First-principles data

hydrolysis of the Ge–F bond in [GeF4–F]⁻ by H2O in aqueous solution, associative route in pure H₂O, 3 explicit waters in addition to the reactants by LC-ωPBE-D3(BJ)/SMD//B3LYP-D4 (remark: this method missed its lab check) => complexation free energy at 25 °C (reactant complex minus separated reactants) 26.4 kJ mol⁻¹, Gibbs free energy of the first transition state (Ge-O bond formation) relative to the separated reactants at 25 °C 33.8 kJ mol⁻¹, relative Gibbs energy of intermediate 1 (adduct, 25 °C, separated reactants = 0) -23.0 kJ mol⁻¹, ΔG(separated reactants → adduct Int2) at 25 °C -5.7 kJ mol⁻¹, ΔG‡ for Ge-F cleavage with H transfer via TS3 measured from the separated reactants at 25 °C 36.5 kJ mol⁻¹, Gibbs free energy of the product complex relative to the separated reactants at 25 °C -0.7 kJ mol⁻¹
wet-etch step in which aqueous HF cleaves the Si-H bond on silicon (modeled as the cluster Si(SiH3)3-H), 3 extra explicit H2O, [etchant] = 1 M, direct route, no adduct by ωB97M-V/C-PCM//B3LYP-D4 (remark: this method missed its lab check) => complexation free energy at 25 °C (reactant complex minus separated reactants) 36.6 kJ mol⁻¹, free energy change at 25 °C from the separate reactants to the transition state for Si-F bond making, Si-H bond breaking and 4 H transfers 117.1 kJ mol⁻¹, Gibbs free energy of the product complex relative to the separated reactants at 25 °C -18.0 kJ mol⁻¹
the aqueous cleavage of the Si-O bond of Si(OH)2F-OSi(OH)3 (a cluster model of SiO2) by two HF, 3 further explicit waters, etchant at 1 mol/L, its parts already together, associative path by LC-ωPBE-D3(BJ)/SMD//B3LYP-D4 (remark: this method missed its lab check) => complexation free energy at 25 °C (reactant complex minus separated reactants) 22.1 kJ mol⁻¹, ΔG at 25 °C from the separated reactants to the first transition state (Si–F bond formation with hydrogen transfer) 44.4 kJ mol⁻¹, relative Gibbs energy of intermediate 1 (adduct, 25 °C, separated reactants = 0) 24.2 kJ mol⁻¹, relative Gibbs energy of TS2 (hydrogen transfer, 25 °C, separated reactants as zero) 42.3 kJ mol⁻¹, ΔG(separated reactants → adduct Int2) at 25 °C 42.3 kJ mol⁻¹, Gibbs free energy of the product complex relative to the separated reactants at 25 °C 11.0 kJ mol⁻¹
water-induced Si–Si bond scission in the SiH(SiH3)(OH)-SiH3 cluster model of silicon in aqueous solution, associative route in pure H₂O, 3 explicit waters in addition to the reactants by ωB97M-V/C-PCM//B3LYP-D4 (remark: this method missed its lab check) => complexation free energy at 25 °C (reactant complex minus separated reactants) 15.4 kJ mol⁻¹, relative Gibbs energy of intermediate 1 (adduct, 25 °C, separated reactants = 0) 99.2 kJ mol⁻¹, G_rel of the second TS (Si–Si bond rupture, 25 °C, zero at the isolated reactants) 110.9 kJ mol⁻¹, Gibbs free energy of the second intermediate (bond cleaved, new group on the central atom) relative to the separated reactants at 25 °C 91.9 kJ mol⁻¹, Gibbs free energy of TS3 (H transfer) relative to the separated reactants at 25 °C 98.4 kJ mol⁻¹, Gibbs free energy of the product complex relative to the separated reactants at 25 °C -82.3 kJ mol⁻¹
rupture of the Si–Si bond in SiH(SiH3)(OH)-SiH3 (a cluster representing silicon) on acid hydrolysis with H3O⁺ in aqueous medium, associative pathway, 3 additional explicit waters, etchant concentration 1 mol/L by ωB97M-V/C-PCM//B3LYP-D4 (remark: this method missed its lab check; probably too high, as the hydronium must stay beside the bond) => complexation free energy at 25 °C (reactant complex minus separated reactants) 31.4 kJ mol⁻¹, ΔG at 25 °C from the separated reactants to the first transition state (Si–O bond formation with hydrogen transfer) 58.3 kJ mol⁻¹, G_rel of TS2 (Si–Si scission + 2 H transfers, 25 °C, zero at isolated reactants) 171.2 kJ mol⁻¹, Gibbs free energy of the product complex relative to the separated reactants at 25 °C -53.5 kJ mol⁻¹
aqueous cleavage of the Si-O bond of Si(CH3)3-OSi(OH)3 (a cluster model of a silylated oxide or low-k film) by water (helped by H3PO4), 3 extra explicit H2O, [etchant] = 1 M, direct route, no adduct by ωB97M-V/C-PCM//B3LYP-D4 (remark: this method missed its lab check) => complexation free energy at 25 °C (reactant complex minus separated reactants) 39.0 kJ mol⁻¹, free-energy barrier from the separated reactants for forming one Si–O bond and cleaving another Si–O bond with 2 hydrogen transfers at 25 °C 110.0 kJ mol⁻¹, Gibbs free energy of the product complex relative to the separated reactants at 25 °C 24.8 kJ mol⁻¹
the aqueous cleavage of the B-F bond of [B(OH)2F-F]⁻ by OH⁻, 3 further explicit waters, etchant at 1 mol/L, dissociative path by r2SCAN-D4/SMD//B3LYP-D4 (remark: this method missed its lab check; continuum solvation is poor at so high a charge) => complexation free energy at 25 °C (reactant complex minus separated reactants) 25.4 kJ mol⁻¹, Gibbs energy of the first transition state relative to the separated reactants (B-F breaks, 25 °C) 55.9 kJ/mol, Gibbs free energy of the intermediate (bond cleaved, nothing in its place) relative to the separated reactants at 25 °C 25.9 kJ mol⁻¹, G_rel of the second TS (H transfer and B–O bond formation, 25 °C, zero at the isolated reactants) 64.3 kJ mol⁻¹, Gibbs free energy of the product complex relative to the separated reactants at 25 °C -1.9 kJ mol⁻¹
aqueous cleavage of the Si-N bond of SiF2-NH in the ring SiF2NH(SiH2NH)2 (a cluster model of silicon nitride) by F⁻, associative pathway, 3 additional explicit waters, etchant concentration 1 mol/L by LC-ωPBE-D3(BJ)/SMD//B3LYP-D4 (remark: this method missed its lab check) => complexation free energy at 25 °C (reactant complex minus separated reactants) 31.3 kJ mol⁻¹, ΔG at 25 °C from the separated reactants to the first transition state (Si–O bond formation with hydrogen transfer) 76.5 kJ mol⁻¹, relative Gibbs energy of intermediate 1 (adduct, 25 °C, separated reactants = 0) 33.6 kJ mol⁻¹, Gibbs energy ΔG at 25 °C of transition state 2 (2 hydrogen transfers) referenced to infinitely separated reactants 54.6 kJ mol⁻¹, ΔG(separated reactants → adduct Int2) at 25 °C 8.2 kJ mol⁻¹, G(TS3, Si-F forming) − G(separated reactants) at 25 °C 55.4 kJ mol⁻¹
F⁻-induced scission of the Ge-H bond of GeH(GeH3)2-H (a Ge model cluster) in water, 3 extra explicit H2O, [etchant] = 1 M, direct route, no adduct by DLPNO-CCSD(T)/CBS//B3LYP-D4 plus ωB97M-V/SMD solvation (remark: this method missed its lab check) => complexation free energy at 25 °C (reactant complex minus separated reactants) 35.9 kJ mol⁻¹, Gibbs free energy of activation for Ge–F bond formation, Ge–H bond cleavage and H transfer at 25 °C relative to the separated reactants 192.9 kJ mol⁻¹, Gibbs free energy of the product complex relative to the separated reactants at 25 °C 70.1 kJ mol⁻¹
aqueous Si(OH)3-CH2SiH3 + HF2⁻ reaction (Si-C bond broken, SiC or SiCO cluster model), associative pathway, 3 additional explicit waters, etchant concentration 1 mol/L by LC-ωPBE-D3(BJ)/SMD//B3LYP-D4 (remark: this method missed its lab check) => complexation free energy at 25 °C (reactant complex minus separated reactants) 20.6 kJ mol⁻¹, Gibbs free energy of the first transition state (Si-F bond formation) relative to the separated reactants at 25 °C 68.1 kJ mol⁻¹, free energy of the adduct intermediate relative to the isolated reactants at 25 °C 42.4 kJ mol⁻¹, relative Gibbs energy of TS2 at 25 °C (Si-C cleavage and 3 H transfers, separated reactants = 0) 160.6 kJ mol⁻¹, Gibbs free energy of the product complex relative to the separated reactants at 25 °C -73.9 kJ mol⁻¹
the aqueous cleavage of the Si-O bond of Si(OSiH3)2F-OSiH3 (a cluster model of SiO2) by OH⁻ with N(CH3)4⁺, 3 further explicit waters, etchant at 1 mol/L, its parts already together, associative path by ωB97M-V/C-PCM//B3LYP-D4 (remark: this method missed its lab check) => complexation free energy at 25 °C (reactant complex minus separated reactants) 34.5 kJ mol⁻¹, Gibbs free energy of the first transition state (Si-O bond formation) relative to the separated reactants at 25 °C 49.0 kJ mol⁻¹, free energy of the adduct intermediate relative to the isolated reactants at 25 °C -42.2 kJ mol⁻¹, Gibbs free energy of TS2 (Si–O bond cleavage) relative to the separated reactants at 25 °C 8.3 kJ mol⁻¹, Gibbs free energy of the product complex relative to the separated reactants at 25 °C -26.9 kJ mol⁻¹
the aqueous cleavage of the Ge-Ge bond of GeH(GeH3)(SiH3)-GeH3 (a cluster model of SiGe) by OH⁻, 3 further explicit waters, etchant at 1 mol/L, direct path with no adduct by ωB97M-V/SMD//B3LYP-D4 (remark: this method missed its lab check) => complexation free energy at 25 °C (reactant complex minus separated reactants) 27.4 kJ mol⁻¹, G(TS1) − G(separated reactants) for Ge–O formation, Ge–Ge cleavage and H transfer at 25 °C 92.5 kJ mol⁻¹, Gibbs free energy of the intermediate (bond cleaved, new group on the central atom) relative to the separated reactants at 25 °C 86.5 kJ mol⁻¹, relative Gibbs energy of TS2 (hydrogen transfer, 25 °C, separated reactants as zero) 115.7 kJ mol⁻¹, Gibbs free energy of the product complex relative to the separated reactants at 25 °C 44.4 kJ mol⁻¹
the aqueous cleavage of the Si-Cl bond of Si(OSiH3)2(OH)-Cl (a cluster model of SiO2 with leftover Cl) by water (helped by HF), 3 further explicit waters, etchant at 1 mol/L, associative path by PBE0-D3(BJ)/SMD//B3LYP-D4 (remark: this method missed its lab check) => complexation free energy at 25 °C (reactant complex minus separated reactants) 21.7 kJ mol⁻¹, ΔG at 25 °C from the separated reactants to the first transition state (Si–O bond formation with hydrogen transfer) 51.6 kJ mol⁻¹, free energy of the adduct intermediate relative to the isolated reactants at 25 °C 39.2 kJ mol⁻¹, ΔG_TS2 (Si-Cl breaking + H transfer, T = 25 °C, relative to the free reactants) 46.3 kJ mol⁻¹, Gibbs free energy of the product complex relative to the separated reactants at 25 °C -18.7 kJ mol⁻¹
aqueous cleavage of the Si-Si bond of SiH2-SiH2 in the ring SiH2(SiH2)3 (a cluster model of amorphous silicon) by F⁻, associative pathway, 3 additional explicit waters, etchant concentration 1 mol/L by LC-ωPBE-D3(BJ)/SMD//B3LYP-D4 (remark: this method missed its lab check) => complexation free energy at 25 °C (reactant complex minus separated reactants) 26.4 kJ mol⁻¹, Gibbs free energy of the first transition state (Si-F bond formation) relative to the separated reactants at 25 °C 57.8 kJ mol⁻¹, relative Gibbs energy of intermediate 1 (adduct, 25 °C, separated reactants = 0) 50.2 kJ mol⁻¹, G_rel of the second TS (Si–Si bond rupture, 25 °C, zero at the isolated reactants) 56.6 kJ mol⁻¹, Gibbs free energy of the second intermediate (bond cleaved, new group on the central atom) relative to the separated reactants at 25 °C 50.3 kJ mol⁻¹, INT3 free energy at 25 °C referenced to infinitely separated reactants (after bond scission, with a new group on the reaction center) 52.7 kJ mol⁻¹
oxidation of the Si–Si bond in the silicon cluster model SiHF2–SiH3 by aqueous peracetic acid, 3 additional explicit water molecules, 1 M etchant, stepwise oxidation by r2SCAN-D4/SMD//B3LYP-D4 (remark: this method missed its lab check) => complexation free energy at 25 °C (reactant complex minus separated reactants) 22.6 kJ mol⁻¹, free energy of the adduct intermediate relative to the isolated reactants at 25 °C 21.9 kJ mol⁻¹, Gibbs energy of the second transition state relative to the separated reactants (2 Si-O bonds form, Si-Si breaks and O-O breaks, 25 °C) 8.5 kJ/mol, Gibbs free energy of the product complex relative to the separated reactants at 25 °C -516.3 kJ mol⁻¹
Hf(OH)3-NHHf(OH)3 + HF/H3O⁺ reaction (aq, Hf–N cleavage, cluster model of oxidized Hf nitride surface), 3 more waters included explicitly, 1 mol dm⁻³ etchant with its components already associated, metal first takes up the new ligand by ωB97M-V/SMD//B3LYP-D4 (remark: this method missed its lab check; includes the metal's uptake of water; the metal may hold too few waters; forms with a further bridge, which can be much lower, were left out) => complexation free energy at 25 °C (reactant complex minus separated reactants) -194.1 kJ mol⁻¹, Gibbs free energy of the first transition state (Hf-F bond formation) relative to the separated reactants at 25 °C -164.5 kJ mol⁻¹, ΔG(separated reactants → intermediate) at 25 °C, with the bond still intact and a new ligand other than water on the metal -247.4 kJ mol⁻¹, Gibbs free energy of the product complex relative to the separated reactants at 25 °C -309.3 kJ mol⁻¹